{"formula": "ZrSi2", "sg": "Cmcm", "case": "Fe solute, chemical potentials bounded by the elemental phases or spontaneous vacancy formation, competing compounds not considered", "xc": "RPBE on r2SCAN geometries", "remark": "the same calculation in r2SCAN missed its lab check; may not be converged with the cell's size; this route is in doubt", "equilibrium Ea for Zr-vacancy-assisted diffusion from the ground-state site, Zr-rich [eV]": 9.59, "equilibrium activation energy Q for diffusion via Zr vacancies in the Si-rich limit, measured from its lowest-energy site [eV]": 6.27}